{"formula": "W-decorated (20-21)[1-210] symmetric tilt grain boundary in hcp Ru", "case": "substituting for Ru, 4.18 solute atoms per nm²", "xc": "r²SCAN + Landauer transport", "remark": "this method missed its lab check on pure metals' clean boundaries; may not be converged", "excess specific resistance relative to the clean boundary [fΩ m²]": 0.091, "specific resistance [fΩ m²]": 0.557, "1 − T̄ (T̄ = mean electron transmission probability) [%]": 45.6, "Landauer conductance per unit area [×10¹⁵ S/m²]": 0.8176}
{"formula": "the aqueous cleavage of the Ge-Si bond of GeH3-SiH3 (a cluster model of SiGe) by HF2⁻", "case": "3 further explicit waters, etchant at 1 mol/L, direct path with no adduct", "xc": "B3LYP-D4/C-PCM", "remark": "this method missed its lab check; ωB97M-V's barriers for Ge and SiGe are far above those from measured etch rates", "Gibbs free energy increase at 25 °C between the two points that define the ωB97M-V barrier [kJ mol⁻¹]": 176.2}
{"formula": "the reaction CHCHCC* → CHCHC* + C* on Al-terminated Al3Ti(110)", "xc": "r²SCAN+rVV10//rev-vdW-DF2", "remark": "not checked against measurements", "energy change of the surface reaction, each species adsorbed on its own [eV]": 0.44}
{"formula": "hydrogenated amorphous carbon (a-C:H) with 36% H (modelled as C96H54)", "case": "one triplet O2 molecule, at one cell's lowest site, centred 2.33 Å from the nearest atom of the undisturbed glass, closest contact O to H 2.41 Å, at rest", "xc": "r²SCAN+rVV10", "remark": "the glass is a bond-switching model; the search can miss sites where the gas takes an electron or reacts", "net AIM charge on the molecule [e]": -0.11, "spin population on the molecule normalised to that of the free molecule": 0.95, "length of the intramolecular bond (r_intra) [angstrom]": 1.233, "largest atomic displacement u_max (glass atoms only) [angstrom]": 0.12, "glass strain energy [eV]": 0.01}